Calculated properties

DFT-r2SCAN predicts that CaMg3Pd2 [P6/mmm] has an absolute value of the nuclear quadrupole coupling constant of magnesium of 10.8 MHz, a highest nuclear quadrupole resonance frequency of magnesium of 3.23 MHz, a principal component of the electric field gradient at the palladium site of 3.60 ×10²¹ V/m², a ηQ(Pd) of 0.00, an absolute value of the nuclear quadrupole coupling constant of palladium of 57.5 MHz and a highest nuclear quadrupole resonance frequency of palladium of 17.2 MHz.
DFT-r2SCAN predicts that trigonal In6PtSr2 [P-3m1] has an absolute value of the nuclear quadrupole coupling constant of indium of 145 MHz and a highest nuclear quadrupole resonance frequency of indium of 24.0 MHz.
DFT-r2SCAN gives triclinic Ga2ZnAu8 [P-1] an absolute value of the nuclear quadrupole coupling constant of gallium of 11.2 MHz and a highest nuclear quadrupole resonance frequency of gallium of 6.22 MHz.
DFT-r2SCAN predicts that Mn2Pt5In [Pbam] has an absolute value of the nuclear quadrupole coupling constant of indium of 103 MHz and a highest nuclear quadrupole resonance frequency of indium of 15.9 MHz.
r2SCAN+U predicts that triclinic NpMnSrO5 [P-1] has an absolute value of the nuclear quadrupole coupling constant of manganese of 37.7 MHz and a highest nuclear quadrupole resonance frequency of manganese of 10.2 MHz.
DFT-r2SCAN gives CuAl2-type NiZr2 an absolute value of the nuclear quadrupole coupling constant of nickel of 0.195 MHz and a highest nuclear quadrupole resonance frequency of nickel of 0.097 MHz.
r2SCAN+rVV10 gives triclinic C13H15NO4Zn [P-1] an absolute value of the nuclear quadrupole coupling constant of zinc of 14.8 MHz and a highest nuclear quadrupole resonance frequency of zinc of 4.07 MHz.
DFT-r2SCAN predicts that monoclinic Na2H2Se [C2/c] has an absolute value of the nuclear quadrupole coupling constant of hydrogen of 0.209 MHz, a highest nuclear quadrupole resonance frequency of hydrogen of 0.157 MHz, a principal component of the electric field gradient at the selenium site of -0.78 ×10²¹ V/m² and a ηQ(Se) of 0.13.